{"compound": "amorphous SiO2 surface carrying 4.1 × 10¹⁴ OH/cm²", "system": "band of the umbrella of CH3 bonded to N (one mode per cell) at the reacting site after the step O-H* + (O)2Hf(NEtMe)2* → (O)3Hf(NEtMe)* + HNEtMe (earlier: Hf(NEtMe)4 binds at O-H and loses NEtMe as HNEtMe, then the grafted group loses NEtMe as HNEtMe to another O-H), 1.5 nm² surface cell", "method": "DFT-PBEsol", "remark": "not checked against measurements; one small patch, and a learned potential made the glass; the product may have lower forms", "infrared intensity I⊥ (per cell, field perpendicular to the surface plane) [km/mol]": 1.8}